{"compound": "substrate-free ZrO₂ film with a thickness of 6 cation layers, cut parallel to the (100) plane of the polar Pca21 crystal", "system": "c as the polar axis, 2 O removed from each side per 26 Å² cell, 2 F added for every O removed", "method": "one-shot HSE06 on r2SCAN+rVV10 orbitals and geometries", "remark": "not checked against measurements", "γ_surf (mean of both faces, relative to the crystal and free HF and H2O at 0 K) [J/m^2]": -1.10, "energy with respect to the bulk monoclinic (P21/c) phase and isolated HF and H₂O molecules at 0 K [meV per cation]": -231.9, "bulk energy difference ΔE, parent phase minus monoclinic (P21/c) phase [meV per cation]": 62.4, "E_sub per substitution of 2 F for one O on the pristine slab, using HF and producing H₂O (negative when energetically favoured) [eV]": -1.985, "ionization energy shift with respect to the bare film (referenced to the bulk band edge, average of both faces) [eV]": 1.59}
{"compound": "t-HfO₂ (100) slab in vacuum (P42/nmc, 8 cation layers)", "system": "indices for (a, b, c) = (3.6, 3.6, 5.2) Å, 5 H₂O(ads) per 37 Å² on each side", "method": "one-shot HSE06 on r2SCAN+rVV10 orbitals and geometries", "remark": "the same calculation in r2SCAN+rVV10 missed its lab check; it may have no barrier to the lower form; only metastable", "γ_surf (mean of both faces, relative to the crystal and free H2O at 0 K) [J/m^2]": -0.64}
{"compound": "vacuum-separated Hf₀.₅Zr₀.₅O₂ (100) slab containing 6 cation layers and constructed from the monoclinic structure (space group P21/c)", "system": "ordered in alternate Hf and Zr planes, surface peroxide formed by adding 1 O per face to a 27 Å² cell", "method": "r2SCAN on r2SCAN+rVV10 geometries", "remark": "not checked against measurements", "γ_surf (mean of both faces, relative to the crystal and free O2 at 0 K) [J/m^2]": 2.11, "E_form from bulk monoclinic P21/c and free molecular O₂ at 0 K [meV per cation]": 601.3, "peroxide formation energy per added O, referenced to the clean slab and O₂ (negative = exothermic) [eV]": 0.464, "size of the vacuum-level shift from one face to the other [eV]": 0.93}